First-principles data

(101) surface of α-cristobalite SiO2 with a single-silanol density of 4.9 nm⁻², surface O atom (bonded to H and Si, and to Ti of the adsorbate; 0.1 Å above the adsorbate-free surface's top heavy atom) beside intact adsorbed Ti(OEt)4, coverage 0.61 per nm²; r2SCAN ΔSCF on r2SCAN+rVV10 geometries (remark: its lab check passed, but had no case like this); E_B(O 1s) (adsorbate-free surface E_vac = 0, calibrated to one experimental line) 538.55 eV; O 1s BE shift from the substrate signal 0.57 eV; ΔBE_initial(O 1s) vs. substrate peak 0.45 eV; final-state relaxation term in BE(O 1s) − BE(substrate O 1s) 0.12 eV
amorphous HfO2 with 6.7 OH per nm², O atom (bonded to C, and to Hf of the surface; accepting an H bond from O) of intact adsorbed hexafluoroacetylacetone (enol), coverage 0.84 per nm²; r2SCAN ΔSCF on r2SCAN+rVV10 geometries (remark: its lab check passed, but had no case like this; one small patch, and a learned potential made the glass; at best metastable, as a reacted form is lower; a bond of the surface opens); E_B(O 1s) (adsorbate-free surface E_vac = 0, calibrated to one experimental line) 536.63 eV; O 1s BE shift from the substrate signal 2.29 eV; ΔBE_initial(O 1s) vs. substrate peak 1.45 eV; final-state relaxation term in BE(O 1s) − BE(substrate O 1s) 0.84 eV
hydroxylated α-Al2O3(0001) surface with 15.3 bridging OH groups per nm², surface O atom (bonded to H and 2 Al, and to Ga of the adsorbate; donating an H bond to O; 0.2 Å above the adsorbate-free surface's top heavy atom) beside the adsorbed product of the step O-H* + GaEt3 → O-GaEt2* + C2H6, coverage 0.73 per nm²; r2SCAN ΔSCF on r2SCAN+rVV10 geometries (remark: its lab check passed, but had no case like this; the product may have lower forms); E_B(O 1s) (adsorbate-free surface E_vac = 0, calibrated to one experimental line) 536.14 eV; O 1s BE shift from the substrate signal 1.90 eV; ΔBE_initial(O 1s) vs. substrate peak 1.51 eV; final-state relaxation term in BE(O 1s) − BE(substrate O 1s) 0.39 eV